formula  symmetry  case  theory  remark  result
model 3 of a 4H-SiC slab with SiO2-covered polar surfaces  -  Si atom (bonded to 3 O at 1.60 to 1.64 Å and 1 C at 1.88 Å; 1.3 Å into the amorphous SiO2 from the interface at the C face (000-1) of 4H-SiC) in a stack  DFT-HSE06  one small model of the interface  net charge on Si from ground-state IAO population analysis 1.65 e
pristine copper (111) substrate  -  F atom (bonded to 3 Cu of the surface) of reacted GeF4 (split into F3Ge (on Cu) and F (on Cu)), at a coverage of 1.14/nm²  r2SCAN ΔSCF on r2SCAN+rVV10 geometries  its lab check passed, but had no case like this; other products may be lower  Fermi-referenced F 1s XPS binding energy calibrated to a single measured peak 683.07 eV
GaN (wurtzite), Gd content 33.3% of cation sites  -  (0001) film, +1% biaxial strain, one Ga32Gd16N48 SQS, single-domain  DFT-r2SCAN  not checked against measurements  piezoelectric stress constant e33 1.72 C m⁻²; piezoelectric stress constant e31 -0.58 C m⁻²; piezoelectric stress constant e15 -0.28 C m⁻²; e31,f -1.45 C m⁻²
exchange reaction GaF3(g) + AlI3(g) → GaF2I(g) + AlFI2(g)  -  -  CCSD(T)//ωB97X-D3(BJ)  not checked against measurements  enthalpy change of the reaction at 298 K -83.5 kJ mol⁻¹
interstitial H near the interface of GeO2 on Ge(001)  -  3.7 Å into the amorphous GeO2 from interface 1, bonded to 1 O at charge +1, bonded to 1 O at charge -1, Fermi level at the VBM of Ge, against H2 molecules  DFT-HSE06  one site in one model; the H stays a proton, with its electrons on the stack's own atoms; not checked against measurements  defect formation energy in charge state 0 0.73 eV; defect formation energy in charge state -1 1.44 eV
pristine ruthenium (0001) substrate  -  surface Ru atom (bonded to 9 Ru, and to 2 C and Cr of the adsorbate; 0.1 Å above the adsorbate-free surface's top heavy atom; one of 2 alike) beside reacted Cr(CO)6 (split into C4CrO4 (on Ru) and 2 × CO (on Ru)), at a coverage of 0.99/nm²  RPBE ΔSCF on r2SCAN+rVV10 geometries  its lab check passed, but had no case like this; other products may be lower  Fermi-referenced Ru 3d5/2 XPS binding energy calibrated to a single measured peak 279.74 eV; Ru 3d5/2 chemical shift referenced to the substrate's own Ru 3d5/2 line -0.25 eV
amorphous In-Ga-Zn-O (In:Ga:Zn = 1:1:2)  -  O atom (of a hydroxyl; neighbours Ga at 1.94 Å (which has 4 O), Zn at 2.05 Å (4 O), Zn at 2.21 Å (5 O); H at 0.998 Å; 1.0 Å from the defect) at interstitial H (charge +1; as a hydroxyl; nearest metals Ga at 2.4 Å, Zn at 2.5 Å, Zn at 2.6 Å, Zn at 2.8 Å and Ga at 2.9 Å)  r2SCAN ΔSCF  a learned potential made the glass; without the cell's charged background, about 0.2 eV higher per unit of positive charge  O 1s core-level binding energy shift relative to the O average in the defect-free film 1.79 eV
CH2F2/Si(100)-(2×1)-H (one H bonded to each dimer atom)  -  undissociated, 0.85 molecules/nm²  rev-vdW-DF2//r2SCAN+rVV10  not checked against measurements  binding energy to the surface (negative if bound) -0.18 eV
a free-standing (001) film of 12 cation layers cut from polar orthorhombic (Pca21) Hf0.5Zr0.5O2  -  polar axis c, Hf and Zr in alternate planes, bare, faces named by its polarization as cut  r2SCAN+rVV10  not checked against measurements; the film left that phase as it relaxed, and what it became depends on the search  excess normal force per unit width per face along the 5.04 Å cell edge (positive in tension) -2.15 N/m; surface excess stress per side of the slab, at right angles to the 5.04 Å cell axis (negative if compressive) 9.97 N/m; magnitude of the excess shear stress per face along the 5.04 Å cell edge 4.99 N/m
unsupported 6-cation-layer HfO2 (100) slab cleaved from the antipolar Pbca phase  -  indices based on a 10.0 × 5.2 × 5.0 Å unit cell, 2×1 in-plane supercell, no adsorbates  r2SCAN+rVV10  not checked against measurements  mean d(M–O_2c) at the surface 1.96 angstrom; average Bader charge of 2-fold coordinated surface O -1.22 e; mean d(M–O_3c) at the surface 2.12 angstrom; average Bader charge of 3-fold coordinated surface O -1.34 e; mean d(M–O_4c) at the surface 2.21 angstrom; average Bader charge of 4-fold coordinated surface O -1.37 e
gaseous InMe(OtBu)  -  name: (tert-butoxo)(methyl)indium  ωB97M-V without VV10//ωB97X-D3(BJ)  not checked against measurements  orientationally averaged static electronic polarizability 17.4 Å^3
amorphous InGaZnO4 of low density (5.53 g/cm³)  -  O atom (neighbours Ga at 1.87 Å (which has 4 O), Zn at 2.02 Å (4 O), In at 2.24 Å (6 O), In at 2.50 Å (5 O); 3.08 Å from the defect) at interstitial H (charge -1; as H on metal; nearest metals Zn at 1.8 Å, In at 1.9 Å, Ga at 2.6 Å, Zn at 2.7 Å and Ga at 3.4 Å)  LAK ΔSCF on r2SCAN geometries  not checked against measurements; a learned potential made the glass; usually not the lowest form at this charge; without the cell's charged background, about 0.2 eV higher per unit of positive charge  O 1s core-level binding energy shift relative to the O average in the defect-free film 0.03 eV
AlAs  F-43m  in tension along [110], other stresses relaxed  DFT-r2SCAN  -  true stress σ at a tensile strain of 28.1% 15.7 GPa; true stress σ at a tensile strain of 28.7% 15.7 GPa; true stress σ at a tensile strain of 29.4% 15.6 GPa; true stress σ at a tensile strain of 30% 15.5 GPa; true stress σ at a tensile strain of 31.2% 15.2 GPa
exchange reaction Si(OCH3)4(g) + Si2H6(g) → SiH(OCH3)3(g) + CH3OSiH2SiH3(g)  -  -  ωB97X-D3(BJ)  -  Si–H internuclear separation for the new bond in the first-listed product 1.48 angstrom; Mayer bond order of the new Si-H bond in the first product 0.97; q_Si (Hirshfeld, product 1) 0.50 e; newly formed Si–O bond distance in product 2 1.65 angstrom; MBO(Si–O) for the new bond in the second product 1.14; net charge on the second product's reaction-site silicon from Hirshfeld population analysis 0.29 e
amorphous SiO2 surface bearing 4.1 OH groups per nm²  -  reaction OH* + OctPO3H2 → C8H18O3P* + H2O (OctPO3H2 = octylphosphonic acid), slab cell with a surface area of 2.90 nm²  HSE06-D3(BJ)//r2SCAN+rVV10  not checked against measurements; one patch of a glass that a learned potential made; the slab has a lower form  reaction energy with the products still adsorbed, referenced to the separated reactants -1.41 eV; reaction energy from the separated reactants to the separated products -1.31 eV; energy required to desorb the gaseous product 0.09 eV
zinc-blende SiGe  F-43m  P on Ge's site next to a vacancy of Si, an ordered alloy, charge +1, atom: P with 3 Si at 2.29 to 2.31 Å, part of the defect  HSE06 ΔSCF on r2SCAN geometries  such values missed their lab check, which had only other elements; one k-point can split like atoms by about 0.3 eV  P 2p core-level binding energy shift relative to substitutional P on the Ge site in charge state +1 -1.25 eV
amorphous Si2N2O (1.7 NH2/nm², 3.4 OH/nm², 3.4 NH/nm²)  -  reaction O-H* + Si2H6 → O-SiH3* + SiH4, supercell area 1.18 nm², p_gas = 10 Pa  transition-state theory on rev-vdW-DF2//r2SCAN+rVV10  this method missed its lab check on sticking probabilities; its edge-sharing tetrahedra may be unusually reactive; one patch of a glass that a learned potential made; the slab has a lower form; with estimated vibrations  log10 of the forward rate constant from the adsorbed state (s⁻¹) at 250 °C -3.3
SiGe etching in water (cluster Ge(SiH3)(OH)2-SiH3, Ge-Si bond broken by 2 HF)  -  3 extra explicit H2O, [preassociated etchant] = 1 M, direct route, no adduct  ωB97M-V/SMD//B3LYP-D4  this method missed its lab check  electronic energy of the entrance-channel complex relative to the separated-reactant asymptote -38.0 kJ mol⁻¹; electronic energy of the first transition state relative to the separated reactants (Ge-F forms and Ge-Si breaks) 92.0 kJ/mol; ΔEel(INT, bond cleaved, new group on the central atom) vs. separated reactants 89.3 kJ mol⁻¹; electronic energy of the transition state involving 2 hydrogen transfers (TS2) referenced to the infinitely separated reactants 98.1 kJ mol⁻¹; electronic energy of the product complex relative to the isolated reactants -72.1 kJ mol⁻¹
N + Ni system (two neutral atoms in free space)  -  lowest potential curve found, separated-atom asymptote set to zero  scalar-relativistic MP2  not checked against measurements  energy relative to the separated atoms at R = 0.9 Å 32.45 eV; energy relative to the separated atoms at R = 1 Å 17.31 eV; energy relative to the separated atoms at R = 1.1 Å 8.034 eV
Na + Sc system (two neutral atoms in free space)  -  different orbitals for different spins, lowest state found  scalar-relativistic r2SCAN  -  total spin squared ⟨S²⟩ at an interatomic distance of 0.9 Å 2.13; total spin squared ⟨S²⟩ at an interatomic distance of 1 Å 1.00; total spin squared ⟨S²⟩ at an interatomic distance of 1.1 Å 1.00; total spin squared ⟨S²⟩ at an interatomic distance of 1.2 Å 1.01; total spin squared ⟨S²⟩ at an interatomic distance of 1.3 Å 2.08; total spin squared ⟨S²⟩ at an interatomic distance of 1.4 Å 2.07
Na2HgPb  Cmcm  r²SCAN geometry, cell setting with c < b < a  PBEsol + Boltzmann transport with a constant mean free path  the same calculation in r2SCAN missed its lab check; a component's sign depends on the scattering that is assumed; so anisotropic that a polycrystal's value can lie far from the mean  ordinary low-field Hall coefficient RH for B ∥ a at 295 K (negative for electrons) 6.60 ×10⁻¹⁰ m³/C; ordinary RH (B ∥ b, B → 0, 295 K) 49.3 ×10⁻¹⁰ m³/C; low-field ordinary Hall coefficient RH at 295 K for B ∥ c 34.6 ×10⁻¹⁰ m³/C; orientation-averaged normal Hall coefficient at 295 K (low field, negative for n-type conduction) 30.2 ×10⁻¹⁰ m³/C
non-crystalline In-Ga oxide of metal composition In:Ga = 3:1  -  In atom (bonded to 5 O; 2.80 Å from the defect) at interstitial H (charge -1; as a hydroxyl; nearest metals In at 2.6 Å, Ga at 2.6 Å, In at 2.8 Å, In at 2.8 Å and In at 3.1 Å)  DFT-r2SCAN  such values missed their lab check, which had only other elements; a learned potential made the glass; it may ionize in a larger cell; metals trap two of the electrons, and in HSE06 such forms are almost never as stable as charge +1; includes a lasting rearrangement of the glass  ¹¹⁵In NMR quadrupolar coupling parameter C_Q -60 MHz; asymmetry ηQ of the quadrupole coupling tensor 0.74
gaseous Zn2(S2CNEt2)4 in the saturated vapor over solid Zn2(S2CNEt2)4  -  crystal of discrete molecules packed in P21/c, 2 f.u. in the primitive cell  PBE0-D4//rev-vdW-DF2  the same calculation in rev-vdW-DF2 missed its lab check on differences between like compounds; melting and decomposition are ignored; this method overstates metal-organics' vapor pressures, on average over tenfold  yi at T_sat(1 Torr) 4.1e-05
freestanding ZrO2 membrane with (100) faces and 2 cation layers, derived from the cubic Fm-3m polymorph  -  adsorbates: none, symmetry: constrained  r2SCAN+rVV10  not checked against measurements; keeps its phase only while its symmetry is held; the k-mesh can miss a band edge  electron affinity measured from the bulk EC to the mean of the two surface vacuum levels 4.59 eV
H-terminated Si(001)-(2×1) except at the reaction site  -  reaction B2H6(g) → BH3* + BH3(g) (dissociative adsorption; one BH3 stays on the C atom) at the two atoms of one dimer (bare Si and bare C), lateral cell area of 2.36 nm²  ωB97M-V//r2SCAN+rVV10  not checked against measurements  adsorption energy prior to reaction, negative for binding -0.29 eV
scandium trialuminide  Pm-3m  ruthenium-on-scandium substitution (Ru_Sc)  DFT-r2SCAN  not checked against measurements  defect formation energy relative to the lowest-energy Ru site at the Al-rich limit where a native defect becomes spontaneous 0.00 eV; defect formation energy relative to the lowest-energy Ru site at the Sc-rich limit where a native defect becomes spontaneous 2.96 eV; formation energy relative to the most stable Ru site, at the midpoint of the chemical potential range 1.23 eV
TaF5 adsorbed on a free monolayer of MoS2  -  coverage 0.72 per nm², intact  RPBE-D3//r2SCAN+rVV10  not checked against measurements; counts from the monomer, though the vapour can be largely dimers  binding energy to the surface (negative if bound) -0.40 eV
cyclo[C(CH2CH3)CH2CH2CH2CH2] adsorbate on the Ru/Si-terminated (110) facet of RuSi (CsCl type)  -  -  RPBE//rev-vdW-DF2  the same calculation in rev-vdW-DF2 missed its lab check  reaction energy of formation from gaseous CH4 and gaseous H2 7.24 eV
aq. HO2⁻ oxidation of Ge(SiH3)(OH)2-SiH3 (Ge-Si bond, cluster model for SiGe)  -  1 further explicit water, etchant at 1 mol/L, multistep oxidation  ωB97M-V/SMD//B3LYP-D4  this method missed its lab check; with so few waters the separated reactants lie too high, so the etchant seems too reactive  electronic energy of the entrance-channel complex relative to the separated-reactant asymptote -48.7 kJ mol⁻¹; ΔE_elec of TS1 (Si-O formation) vs. separated reactants -44.4 kJ mol⁻¹; electronic energy of the first intermediate relative to the separated reactants (with the bond whole) -72.8 kJ/mol; electronic energy of the second intermediate relative to the separated reactants (with the bond broken and nothing in its place) -89.6 kJ/mol; electronic energy of the third transition state relative to the separated reactants (Ge-O forms and O-O breaks) -38.6 kJ/mol; electronic energy of the product complex relative to the isolated reactants -525.1 kJ mol⁻¹
bond scission of adsorbed CH2COH that gives CH2CO* and H* on iridium (111)  -  -  r2SCAN+rVV10//rev-vdW-DF2  not checked against measurements  reaction energy E_rxn, non-interacting separate adsorbates -0.19 eV
decomposition of adsorbed MoF2 to adsorbed MoF and adsorbed F on the silicon-terminated (10-11) face of hexagonal MoSi2  -  -  RPBE//rev-vdW-DF2  the saddle has no imaginary mode on a rigid slab; the surface itself rearranges; the saddle is mainly another motion than the bond's breaking  reaction barrier measured from the adsorbed reactant 0.40 eV
CH3CH(CH3)NCHCHN(a) → CH3CH(CH3)NCHCH(a) + N(a) on NiSi(111)-Ni/Si  -  -  rev-vdW-DF2  -  dTS(C-N), breaking bond 1.96 angstrom; magnitude of the TS imaginary frequency with the slab atoms held fixed 408 cm-1; q_ads(TS), net Bader charge -2.68 e; zero-point energy contribution to the forward activation barrier -0.05 eV